| Formula | Space group | Case | Theory | Remark | Result |
|---|---|---|---|---|---|
| Zn₃Bi₂S₂Cl₈ | C2/m | - | r2SCAN+D3(BJ) | - | crystallographic density Dx 4.505 g/cm³; average nearest-neighbor distance ⟨dNN⟩ 2.535 Å; cell length a 12.35 Å; lattice parameter b 7.204 Å; lattice parameter c 8.985 Å; ∠(a, c) of the conventional cell 117.5 ° |
| Ti3Ir2PdZnIn2 | Amm2 | - | DFT (r2SCAN) | - | crystallographic density Dx 10.42 g/cm³; average nearest-neighbor distance ⟨dNN⟩ 2.621 Å; cell length a 3.048 Å; lattice parameter b 12.96 Å; lattice parameter c 7.505 Å; ⟨d⟩ from the Ti site to its 13 NNs 2.925 Å |
| CoAu₆Al | P4/mmm | - | DFT (r2SCAN) | not the ground state | crystallographic density Dx 15.99 g/cm³; average nearest-neighbor distance ⟨dNN⟩ 2.823 Å; cell length a 4.124 Å; lattice parameter c 7.741 Å; ⟨d⟩ from the Au site to its 12 NNs 2.857 Å |
| Ta₂Ru₃ | C2/m | - | DFT (r2SCAN) | - | crystallographic density Dx 14.35 g/cm³; average nearest-neighbor distance ⟨dNN⟩ 2.675 Å; cell length a 8.888 Å; lattice parameter b 3.833 Å; lattice parameter c 6.242 Å; ∠(a, c) of the conventional cell 133.6 ° |
| Ni2Ga2Se5 | P-3m1 | - | rVV10 | - | crystallographic density Dx 5.546 g/cm³; average nearest-neighbor distance ⟨dNN⟩ 2.470 Å; cell length a 3.796 Å; lattice parameter c 15.64 Å; ⟨d⟩ from the Ni site to its 6 NNs 2.551 Å |
| NbNi2 | Fd-3m | +0.8% biaxial strain in the (001) plane | DFT (r2SCAN) | - | crystallographic density Dx 9.098 g/cm³; average nearest-neighbor distance ⟨dNN⟩ 2.511 Å; shortest bond length from Ni to its first coordination sphere 2.379 Å; first-shell Ni bond distance (max.) 2.399 Å; out-of-plane strain ε⊥ for the (001) orientation -0.869 % |
| CaS2 | P-3m1 | - | r2SCAN+D3(BJ) | - | crystallographic density Dx 2.481 g/cm³; average nearest-neighbor distance ⟨dNN⟩ 2.778 Å; cell length a 4.364 Å; lattice parameter c 4.228 Å; closest interatomic contact involving calcium 2.778 Å |
| W₂Ru | Cmcm | - | DFT (r2SCAN) | - | crystallographic density Dx 17.04 g/cm³; average nearest-neighbor distance ⟨dNN⟩ 2.709 Å; cell length a 3.857 Å; lattice parameter b 12.16 Å; lattice parameter c 3.897 Å; ⟨d⟩ from the Ru site to its 8 NNs 2.742 Å |
| Fe7AlN2 | P4/mmm | - | DFT-PBEsol | - | crystallographic density Dx 7.362 g/cm³; average nearest-neighbor distance ⟨dNN⟩ 1.995 Å; cell length a 3.687 Å; lattice parameter c 7.399 Å; ⟨d⟩ from the Al site to its 12 NNs 2.592 Å |
| Ir₂NiCu₅ | C2/m | - | DFT-PBEsol | - | crystallographic density Dx 12.90 g/cm³; average nearest-neighbor distance ⟨dNN⟩ 2.508 Å; cell length a 5.297 Å; lattice parameter b 8.635 Å; lattice parameter c 5.016 Å; ∠(a, c) of the conventional cell 121.4 ° |
| Rb₃NbSe₂Te₂ | Fmm2 | - | hybrid DFT (HSE06) | - | crystallographic density Dx 3.844 g/cm³; average nearest-neighbor distance ⟨dNN⟩ 2.859 Å; cell length a 11.12 Å; lattice parameter b 13.24 Å; lattice parameter c 8.942 Å; ⟨d⟩ from the Rb site to its 6 NNs 3.688 Å |
| Be₃ZnTe₃S | Imm2 | Cm chemical order, 42% hetero-pairs | hybrid DFT (HSE06) | - | crystallographic density Dx 4.851 g/cm³; average nearest-neighbor distance ⟨dNN⟩ 2.314 Å; cell length a 7.871 Å; lattice parameter b 7.887 Å; lattice parameter c 11.19 Å |